1. HfZrO4 (space group P21), Er on Hf's site, an ordered alloy: r2SCAN number of unpaired electrons outside 4f shells in charge state +1 0.0, number of unpaired electrons outside 4f shells in charge state 0 1, number of unpaired electrons outside 4f shells in charge state -1 0.0